Calculated properties

According to PBEsol, LiAsO2 (space group P4/nmm) has a density of 4.292 g/cm³, a mean distance to the nearest neighbour of 1.905 Å, a lattice constant a of 3.168 Å, a lattice constant c of 8.777 Å and a mean distance from the As site to its first shell of neighbours of 1.759 Å.